{"compound": "gas-phase dissociative electron attachment e⁻ + ZrCpBr2 → ZrCpBr⁻ + Br", "method": "ωB97M-V//ωB97X-D3(BJ)", "remark": "not checked against measurements; a ground state's spin is unsure", "thermochemical threshold at 0 K [eV]": 3.67}
{"compound": "adsorbate-free (111) surface of CoSi₂ with Si/Co/Si as its top three atomic layers", "system": "surface Co atom (bonded to 7 Si, and to Se of the adsorbate; 0.4 Å below the adsorbate-free surface's top heavy atom) beside intact adsorbed H2Se, adsorbate coverage of 0.91 per nm²", "method": "r²SCAN on r²SCAN+rVV10 geometries", "remark": "at best metastable, as a reacted form is lower", "ground-state q_Bader(Co) [e]": -0.73, "Co Bader charge (core-hole state, incl. hole charge) [e]": -0.50}
{"compound": "ligand-exchange pathway from Co(CH₂CHCH₂)(CO)₃ + AlCl₃ to CoCl(CO)₃ + Al(CH₂CHCH₂)Cl₂ in the gas phase", "method": "ωB97M-V//ωB97X-D3(BJ) (ωB97X-V for some structures)", "Eckart tunnelling correction κ at 100 °C for the highest transition state in the singlet channel": 1, "Eckart tunnelling correction κ at 200 °C for the highest transition state in the singlet channel": 1, "Eckart tunnelling correction κ at 300 °C for the highest transition state in the singlet channel": 1, "Eckart tunnelling correction κ at 400 °C for the highest transition state in the singlet channel": 1}
{"compound": "gaseous CHCl3", "system": "name: trichloromethane", "method": "ωB97M-V without VV10//ωB97X-D3(BJ)", "dipole moment [D]": 1.05, "mean static electronic polarizability ⟨α⟩ [Å3]": 8.47}